Simulation summary

We ran a collision-limit estimate on ωB97M(2)//PBE0-D3(BJ) on the gas-phase reaction Ir(EtCp)(C2H4)2 → Ir(EtCp)(C2H4) + C2H4 (remark: not checked against measurements) and found that its log10(k∞,max/s⁻¹) at 200 °C is -4.5, its log10(k∞,max/s⁻¹) at 300 °C is -0.5 and its log10(k∞,max/s⁻¹) at 400 °C is 2.4.
We ran rev-vdW-DF2 on PF3 adsorbed on Ru(0001) (remark: this method missed its lab check on binding energies) and found that its ΔG of adsorption at 200 °C and a pressure of 10 Pa, harmonic adsorbate model is -0.54 eV, its ΔG of adsorption at 300 °C and a pressure of 10 Pa, harmonic adsorbate model is -0.29 eV and its ΔG of adsorption at 400 °C and a pressure of 10 Pa, harmonic adsorbate model is -0.05 eV.
We ran HSE06 on a complex of an O dopant on a C site and a Si vacancy defect in 4H-carborundum (4H polytype, charge +1, spin 3/2, on the hexagonal site of C and the quasi-cubic site of Si, about Cs symmetry, nucleus: C with 4 Si at 1.86 to 1.95 Å, 3.12 Å from the atom with the most spin) (remark: a state with opposed spins is lower; not HSE06's ground state) and found that its smallest-magnitude principal value of the ¹³C hyperfine tensor is 9.47 MHz, its intermediate-magnitude principal value of the ¹³C hyperfine tensor is 11.8 MHz, its largest-magnitude principal value of the ¹³C hyperfine tensor is 12.4 MHz and its core contribution to A_iso(¹³C) is -1.53 MHz.
When a complex of a C dopant on a Si site and the Cu interstitial in low quartz (silicon(IV) oxide) (charge +2, spin 1/2, about C1 symmetry, nucleus: Cu with 3 O at 1.80 to 2.14 Å and 1 Si at 2.61 Å, part of the defect and with the most spin) is calculated with HSE06, the ∫(ρ↑ − ρ↓) dV over the atom's Voronoi cell is 0.746 electrons, the s-orbital spin population in the atom's PAW sphere is 0.039 electrons, the p-projected spin magnetization within the atom's PAW sphere is 0.002 electrons and the integrated d spin density inside the atomic PAW sphere is 0.686 electrons.
We ran PBEsol ΔSCF on r2SCAN+rVV10 geometries on a Ti atom (in Cl3Ti; bonded to 3 Cl, and to 2 O of the surface) of reacted TiCl4 (split into Cl3Ti (on Al and O) and Cl (on Al)) on bare a-Al2O3 (coverage 0.90 × 10¹⁴ cm⁻²) (remark: not checked against measurements; one small patch, and a learned potential made the glass; other products may be lower; less sure, as electrons probably drifted into a level that the hole pulls down; less sure for a transition metal in a compound) and found that its Ti 2p3/2 CLS relative to Ti coordinated to 4 Cl in an isolated TiCl4 molecule is -0.83 eV.
When an O atom (bonded to 1 In and 2 Ga; 3.39 Å from the defect) at an O vacancy holding one H (charge +1; as H on metal; the missing O was bonded to 2 In and 2 Ga; nearest metals Ga at 1.8 Å, Ga at 2.1 Å, In at 2.5 Å, In at 2.5 Å and Zn at 3.2 Å) in In-Ga-Zn oxide (amorphous, 4:2:3 metal atomic ratio) is calculated with r2SCAN (remark: not checked against measurements; a learned potential made the glass; without the cell's charged background, about 0.2 eV higher per unit of positive charge; with the core hole its sign may differ), the initial-state O 1s core-level shift (CLS) from the mean O binding energy in the defect-free film is 0.53 eV and the defect-induced initial-state shift in the O 1s binding energy of the same atom is 0.04 eV.
When a complex of a F dopant on an O site and a N vacancy defect in sinoite (disilicon dinitride oxide) (charge -2, atom: N with 3 Si at 1.68 to 1.91 Å, 2.5 Å from the defect) is calculated with r2SCAN ΔSCF (remark: such values missed their lab check), the N 1s core-level shift (CLS) referenced to the ideal bulk crystal is -2.30 eV, the initial-state contribution to the N 1s core-level shift relative to the perfect crystal is -2.03 eV and the screening contribution to the N 1s binding-energy shift with respect to the pristine crystal is -0.27 eV.
We ran LDA on Hf0.5Zr0.5O2 + 3.12 at.% Al + 3.12 at.% Ta (cation basis), orthorhombic Pbca, antipolar (no applied stress, one SQS realization with cell contents Hf15Zr15AlTaO64) (remark: not checked against measurements) and found that its energy relative to the polar orthorhombic Pca2_1 phase is -11.9 meV per formula unit.
When polar orthorhombic (Pca21) Hf0.5Zr0.5O2 with Ba on 6.25% of the cation sites and compensating vacancies on 3.12% of the O sites ((001) film at +2% biaxial strain, one quasi-random Hf15Zr15Ba2O62 cell) is calculated with r2SCAN+rVV10, the crystallographic density is 7.846 g/cm³ and the effective IR-active phonon frequency is 271 cm-1.
When gaseous ZrMe(OMe) (name: methoxo(methyl)zirconium) is calculated with ωB97X-D3(BJ) (remark: a ground state's spin is unsure), the distance from the zirconium centre to a ligand carbon atom is 2.237 Å, the Zr-O internuclear distance is 1.915 Å and the C–Zr–O angle is 126 deg.
We ran r2SCAN+rVV10 on an adatom of Bi on free-standing monolayer 1T-ZrSe2 (remark: such values missed their lab check) and found that its (+2/+1) CTL above the VBM is 0.13 eV, its (+2/+1) CTL below the CBM is 0.71 eV, its absolute (+2/+1) transition level (vacuum level = 0) is -5.86 eV, its (+1/0) CTL above the VBM is 0.66 eV, its donor ionization energy (+1/0) is 0.18 eV and its absolute (+1/0) transition level (vacuum level = 0) is -5.33 eV.
When the aqueous cleavage of the Si-Si bond of SiH(OSiH3)2-SiH3 (a cluster model of silicon's native oxide) by F⁻ (3 further explicit waters, etchant at 1 mol/L, associative path) is calculated with ωB97M-V/C-PCM//B3LYP-D4 (remark: this method missed its lab check), the ΔG‡ of TS4 (H transfer) measured from the separated reactants at 25 °C is 39.3 kJ/mol and the Gibbs free energy of the product complex relative to the separated reactants at 25 °C is -98.9 kJ/mol.
We ran HSE06 on r2SCAN geometries on a Zn atom (bonded to 4 O; 2.09 Å from the defect) at an O vacancy holding one H (charge +1; as H on metal; the missing O was bonded to 2 Ga and 2 Zn; nearest metals Ga at 1.8 Å, Zn at 2.1 Å, Ga at 2.4 Å, Zn at 2.6 Å and Ga at 3.4 Å) in a-Ga-Zn-O (cation ratio Ga:Zn = 2:1) (remark: such values missed their lab check; a learned potential made the glass; the sign means little, as η is near 1) and found that its C_Q (e²qQ/h) of ⁶⁷Zn is -30.5 MHz.
We ran PBEsol ΔSCF on r2SCAN geometries on a N interstitial in wurtzite aluminium nitride (P63mc, hexagonal) (charge -1, atom: Al with 4 N at 1.75 to 1.90 Å, 1.7 Å from the defect) (remark: such values missed their lab check, which had only other elements) and found that its Al 2p core-level shift (CLS) referenced to the ideal bulk crystal is -1.09 eV.
We ran rev-vdW-DF2 on a single Rh adatom on β-Si3N4(10-10) with 4.5 NH2 and 4.5 NH per nm² (prior to any reaction with the substrate) (remark: the same calculation in r2SCAN+rVV10 missed its lab check; an atom lies within the surface) and found that its binding energy relative to the free atom (positive = bound) is 2.34 eV.
When ilmenite-type PbZrO3 (stress-free) is calculated with r2SCAN+rVV10 (remark: not checked against measurements; the ilmenite-type cell's phonons weren't tested), the ΔE vs. perovskite is 314.1 meV per formula unit.
When tetrakis(dimethylamido)hafnium adsorbed on a full inhibitor layer of acetic acid (bound by AcOH → C2H3O2* + H*; 3.2 per nm²), less one molecule per cell, on bare (001) face of TiSi2 in the C54 structure (Strukturbericht notation) (1.57 nm² periodic slab model) is calculated with transition-state theory on r2SCAN+rVV10 (remark: not checked against measurements; the slab has a lower form; with estimated vibrations), the Arrhenius activation energy of molecular desorption at 250 °C is 1.62 eV, the log10 of the frequency factor for molecular desorption in s⁻¹ at 250 °C is 24.1, the log10 k_des (k_des in s⁻¹) for desorption of the intact molecule at 150 °C is 4.8, the log10 k_des (k_des in s⁻¹) for desorption of the intact molecule at 250 °C is 8.5 and the log10 k_des (k_des in s⁻¹) for desorption of the intact molecule at 350 °C is 11.0.
We ran LDA on r2SCAN+rVV10 geometries on a substrate-free Hf0.5Zr0.5O2 film 8 cation layers thick, cut parallel to the (001) plane of the monoclinic P21/c crystal (interleaved Hf and Zr planes, top and bottom surfaces each with 2 H2O adsorbed per 27 Å² cell) (remark: not checked against measurements; sensitive to the arrangement of H) and found that its unsigned vacuum potential jump ΔV_vac between opposite faces is 0.28 eV.
When the loss of Cl⁻ from SnHCl3 on gas-phase electron attachment to leave neutral SnHCl2 is calculated with r2SCAN-D4//ωB97X-D3(BJ) (remark: not checked against measurements), the minimum energy thermochemically required for the reaction at 0 K is 0.09 eV.
We ran LAK on r2SCAN geometries on an O atom (bonded to 1 In and 3 Zn; 2.62 Å from the defect) at an O vacancy holding two H (charge +2; as one H on metal and a hydroxyl; the missing O was bonded to 3 In and 1 Zn; nearest metals Zn at 1.9 Å, In at 2.2 Å, In at 2.2 Å, In at 2.7 Å and Zn at 3.3 Å) in a-In-Zn-O (cation ratio In:Zn = 1:1) (remark: such values missed their lab check; a learned potential made the glass; the structure isn't a minimum in HSE06) and found that its C_Q (e²qQ/h) of ¹⁷O is -2.18 MHz.
We ran HSE06 ΔSCF on r2SCAN+rVV10 geometries on a surface F atom (bonded to Hf, and to Hf of the adsorbate; 0.3 Å below the adsorbate-free surface's top heavy atom) beside intact adsorbed Hf(NMe2)4 on fluorinated m-HfO2(-111) at a coverage of 18.3 F atoms nm⁻² (coverage 0.76 × 10¹⁴ cm⁻²) (remark: its lab check passed, but had no case like this; the surface is metastable, as it has a lower form; a bond of the surface opens) and found that its F 1s XPS binding energy referred to the vacuum level of the surface before adsorption and calibrated to a single measured peak is 692.43 eV.
We ran rev-vdW-DF2 on the RhCl(CO)2* + AlCl2* → Rh(CO)2* + AlCl3* step on the (110) surface of RhAl with mixed Al/Rh termination (remark: this method missed its lab check; close to its periodic image, so may depend on the cell's size; the saddle is only one stage's, and another may be higher; DFT didn't follow the whole path; the top lies below the separated reactants or products) and found that its E_a relative to separately adsorbed reactants is -0.06 eV.
When the reaction 2 NH2* → NH3* + NH* on N/Ti-terminated TiN(100) is calculated with harmonic transition-state theory on r2SCAN+rVV10//rev-vdW-DF2 (remark: the same calculation in rev-vdW-DF2 missed its lab check on barriers), the common logarithm of the rate constant of the forward reaction in s⁻¹ per site, at 200 °C and unit coverages is 7.0, the common logarithm of the rate constant of the forward reaction in s⁻¹ per site, at 300 °C and unit coverages is 8.1 and the common logarithm of the rate constant of the forward reaction in s⁻¹ per site, at 400 °C and unit coverages is 8.9.
When the Ge interstitial in elemental silicon-I (total spin moment of 1 μB in the +1 charge state and 0 μB in the 0 charge state, with a metastable structure in the +1 charge state) is calculated with r2SCAN (remark: one charge is never the lowest (negative U); one vibration describes it poorly; such barriers missed their lab check, and real ones can be far lower), the ΔE_b for e⁻ capture (Marcus), initial charge state +1 is 0.12 eV, the classical thermal barrier for hole capture from the 1D configuration-coordinate model, starting charge state 0 is 0.02 eV and the Marcus activation energy for hole capture by the defect in charge state 0 is 0.02 eV.
We ran r2SCAN+rVV10 on Ag grown pseudomorphically on Pt(110) (film thickness of 3 monolayers) (remark: the program warned about an electronic state; the slab's magnetism may be an artefact) and found that its workfunction is 4.18 eV, its minimum first-layer–substrate Pt distance is 2.82 Å, its average Bader charge of the first-layer atoms is 0.16 e, its abs(m_s) per atom in the topmost layer, Hirshfeld partitioning is 0.00 Bohr magnetons and its d-band center of the topmost atomic layer (E_F = 0) is -4.33 eV.
When the gas-phase ion-pair formation e⁻ + HNMe2 → NHMe⁺ (rearranged) + CH3⁻ + e⁻ (parent molecule: dimethylamine) is calculated with ωB97M-V//ωB97X-D3(BJ) (remark: not checked against measurements), the minimum energy thermochemically required for the reaction at 0 K is 9.32 eV.
When a Ga atom (bonded to 4 O; 2.55 Å from the defect) at interstitial H (charge +1; as a hydroxyl; nearest metals Ga at 2.4 Å, Ga at 2.5 Å, In at 2.7 Å, Ga at 2.8 Å and Ga at 3.0 Å) in a-In-Ga-O (cation ratio In:Ga = 1:5) is calculated with LAK on r2SCAN geometries (remark: such values missed their lab check; a learned potential made the glass), the ⁷¹Ga QCC (C_Q) is 16.4 MHz.
We ran r2SCAN + spin-orbit coupling + Boltzmann transport on MgPd5P (P4/mmm, tetragonal) (remark: the same calculation in r2SCAN missed its lab check) and found that its a-axis phonon-limited resistivity at 373 K is 16.6 μΩ·cm, its electron-phonon resistivity at 373 K along [001] is 11.4 μΩ·cm and its orientationally averaged phonon-limited resistivity at 373 K is 14.4 μΩ·cm.
We ran ωB97M-V//ωB97X-D3(BJ) on the gas-phase dissociative electron attachment e⁻ + CuCl(C2Me2) → Cu(C2Me2)⁻ (as loosely held pieces) + Cl (C2Me2: 2-butyne) (remark: not checked against measurements) and found that its minimum energy thermochemically required for the reaction at 0 K is 4.23 eV.
When GaN (wurtzite), Sc content 37.5% of cation sites (no applied stress, one SQS realization with cell contents Ga30Sc18N48) is calculated with LDA (remark: not checked against measurements), the longitudinal acoustic velocity along c (open circuit) is 6.89 km s⁻¹.
We ran r2SCAN+rVV10 on bare Pd(110) following chlorine adsorption, 7.0 × 10¹⁴ cm⁻² Cl added (in-plane supercell area: 0.86 nm2) (remark: its electronic state is in doubt; r2SCAN+rVV10's magnetism here may be an artefact) and found that its initial mean Bader charge of surface Pd later bonded to 2 added Cl is -0.02 e, its mean atoms-in-molecules (AIM) Bader charge after the modification for surface Pd having 2 added Cl in its coordination shell is 0.24 e, its mean d(Pd–Pd) of intact back bonds, pre-modification, surface Pd receiving 2 added Cl is 2.707 Å and its mean interatomic distance along intact Pd–Pd back bonds in the modified surface, for surface Pd binding 2 added Cl is 2.766 Å.
We ran rev-vdW-DF2//r2SCAN+rVV10 on the reaction Hf* + 4 F* + 4 SiI4(g) → Hf vacancy + HfI4(g) + 4 SiFI3(g) at a top Hf atom (originally bonded to 6 F) on (100)-oriented HfF4 surface (in-plane supercell area: 1.52 nm2) (remark: r2SCAN+rVV10 missed its lab check on which materials etch) and found that its overall reaction energy, normalised to the number of atoms removed is 2.12 eV.